Simulation summary

crystal & space group & functional & result \\
\hline
Ba$_{2}$Ge$_{3}$Te & P2$_{1}$/m, No. 11 & PBEsol & net moment 0.00 μB/atom \\
Tc$_{7}$CuSi$_{13}$ & Cc, No. 9 & r2SCAN & electronic permittivity 26.97; lowest optical vibration at Γ 88 cm⁻¹; highest vibration at Γ, with the longitudinal shift 520 cm⁻¹ \\
RbPd$_{4}$Si$_{4}$ & I4/m, No. 87 & r2SCAN, from the optical spectrum & plasma energy of the free electrons 3.35 eV \\
ScRhSi & Pnma, No. 62 & r2SCAN+rVV10 & share of sunlight that a flat surface absorbs 50 %; plasmonic quality −ε1/ε2 at 633 nm 0.00; reflectance at 633 nm 47 %; contrast of the reflectance between polarisations at 633 nm 3 points \\
Lu$_{2}$TeS$_{2}$ & Immm, No. 71 & r2SCAN & density 6.39 g/cm³; energy above competing phases 3 meV/atom; cohesive energy 5.43 eV/atom \\
CsNb$_{3}$O$_{6}$(SeO$_{3}$)(TeO$_{3}$) & P6$_{3}$, No. 173 & r2SCAN, of the electrons alone, at long wavelengths & refractive index 2.034; birefringence 0.273 \\
Ba(SeH)2 & Pnma & HSE06 & calculated band gap 3.83 eV \\
PbInI$_{5}$ & P4/n, No. 85 & r2SCAN+rVV10 & net moment 0.00 μB/atom \\
ScI$_{2}$F & Immm, No. 71 & vdW-DF-cx & density 4.53 g/cm³; energy above competing phases 23 meV/atom \\
Ca$_{4}$HF$_{8}$ & R-3m, No. 166 & r2SCAN & calculated band gap 8.15 eV \\
BaSrTh$_{2}$N$_{4}$ & P-6m2, No. 187 & r2SCAN & electronic permittivity 7.41 \\
RbCuTe & Pmma & scattering in proportion to the density of states in r2SCAN with spin-orbit coupling & Seebeck coefficient with 10²⁰ electrons per cm³ at 600 K, with scattering in proportion to the density of states -75 μV/K; Seebeck coefficient with 10²⁰ holes per cm³ at 600 K, with scattering in proportion to the density of states 198 μV/K \\